Calculations on tetragonal SrCa2SiO in P4/mmm with DFT-r2SCAN yield a compression modulus of 61 GPa.
Calculations on KFeZrS3 in Cmcm with DFT-r2SCAN yield a formation energy of -1.44 eV per atom.
With DFT-HSE06, we obtain for triclinic C17H15NO4 in P1 a theoretical Eg of 3.50 eV.
With r²SCAN+rVV10, we obtain for triclinic BaAg5S4 in P-1 (remark: metallic, and in good metals electrons carry most of the heat) a K/G of 2.71, a longitudinal wave speed cL of 2.86 km/s, a shear sound velocity of 1.42 km/s, a mean acoustic wave velocity of 1.59 km/s, a Debye temp. of 163 K and a minimum phonon thermal conductivity of 0.37 W m⁻¹ K⁻¹.
Calculations on C12H11ClN4O in P-1 with r²SCAN+rVV10 yield a second-order elastic constant C24 of -2.8 GPa, a second-order elastic constant C25 of -0.1 GPa, a second-order elastic constant C26 of 1.9 GPa, a second-order elastic constant C34 of 1.6 GPa, a second-order elastic constant C35 of -6.3 GPa and a second-order elastic constant C36 of 2.2 GPa.
Calculations on monoclinic Na2CaGe6O14 in C2 with DFT-r2SCAN yield a hole effective mass along c of 3.5 m_e and a b-axis hole mass mh,b of 4.3 m_e.
With DFT-r2SCAN, we obtain for LaRh2IrB in P4/mmm a worst-axis ρ0λ of 14.8 ×10⁻¹⁶ Ω m² and a spin polarization of the current of -18 %.
Calculations on monoclinic Fr2HgI4 in P21/m with r²SCAN+rVV10 yield a Hg 5d electron count per atom (filled states) of 10, a centroid of the occupied Hg 5d PDOS (E_VBM = 0) of -6.12 eV, an I 5p electron count per atom (filled states) of 5.6 and a centroid of the occupied I 5p PDOS (E_VBM = 0) of -1.22 eV.